DFT results

Calculations on cubic V₂ReMn in No. 225 with r²SCAN yield a volume of 13.5 Å³/atom.

With r2SCAN+rVV10, we obtain for orthorhombic Cs₄AsI in No. 31 a volume of 49.8 Å³/atom.

Calculations on monoclinic Na₂TcI₆ in No. 12 with r2SCAN+rVV10 yield a volume of 36.2 Å³/atom.

With r2SCANh, we obtain for trigonal Li₂MgS₂ in No. 164 a volume of 16.0 Å³/atom.

With r²SCAN, we obtain for Sc2PbN in P63/mmc a volume of 17.5 Å³/atom.

Calculations on tetragonal AcCmTl₂Po₄ in No. 119 with r²SCAN yield a volume of 39.8 Å³/atom.

Calculations on tetragonal FeWO₄Cl in No. 129 with r2SCAN+rVV10 yield a volume of 16.3 Å³/atom.

With r²SCAN, we obtain for AgRe2O8 in P-4m2 a volume of 20.3 Å³/atom.